We ran DFT-LDA on Sb substituting for P (site 2 of 3) in In6P5As (space group P-4m2) (1 in 10) (remark: doubtful: it includes the strain energy of another functional's geometry) and found that its substitution energy is 0.50 eV.
We ran r2SCAN meta-GGA on a Sb dopant on a Ru site (SbRu) in B2 ruthenium monoaluminide (space group Pm-3m, #221) (site fraction 1/16) and found that its substitution energy is 1.54 eV.
We ran BEEF-vdW on Hf substituting for Y in Mg3Y3CuSi2 (space group P-62m) (1 in 9) (remark: doubtful: it includes the strain energy of another functional's geometry) and found that its substitution energy is 1.01 eV.
We ran HSE06 hybrid DFT on a Pb dopant on a Ga site (PbGa) (site 3 of 3) in ordered Ga₀.₅Al₀.₅P (space group C2, #5) (site fraction 1/9) (remark: doubtful: it includes the strain energy of another functional's geometry) and found that its substitution energy is 2.61 eV.
We ran r2SCAN meta-GGA on a Cd dopant on an Al site (CdAl) (site 1 of 2) in Al₃Ga₂In₂Sb₇ (space group Imm2, #44) (site fraction 1/6) and found that its substitution energy is 0.75 eV.
When Hf substituting for La (site 2 of 2) in La6RuIr2Rh (space group R3) (1 in 18) is calculated with DFT (PBEsol), the substitution energy is 0.41 eV.
When a Cu dopant on a Zn site (CuZn) (next to 4 S) in Zn₂Mg₂S₃Se (space group R3m, #160) (site fraction 1/8) is calculated with r2SCAN+D4, the substitution energy is 2.06 eV.
We ran DFT-LDA on a Mg dopant on a Cu site (MgCu) (site 1 of 2) in SnZnCu₂O₄ (space group Pmm2, #25) (site fraction 1/8) (remark: doubtful: it includes the strain energy of another functional's geometry) and found that its substitution energy is -4.16 eV.
When an I dopant on a Se site (ISe) (site 2 of 3) in Sn₄MgSe₅ (space group C2/m, #12) (site fraction 1/15) is calculated with DFT (PBEsol), the substitution energy is 0.55 eV.
When an Al dopant on a Ge site (AlGe) (site 2 of 3) in scandium digermanide (space group C2/c, #15) (site fraction 1/32) is calculated with r2SCAN meta-GGA, the substitution energy is 0.15 eV.
We ran r2SCAN meta-GGA on a Co dopant on an Ag site (CoAg) in delafossite silver aluminium oxide (space group R-3m, #166) (site fraction 1/7) (remark: doubtful) and found that its substitution energy is 0.42 eV.
We ran DFT (PBEsol) on a Pd dopant on an Ag site (PdAg) (next to 8 Ag and 4 Ga) in SnGaAg₆ (space group P4/mmm, #123) (site fraction 1/24) (remark: doubtful) and found that its substitution energy is -0.59 eV.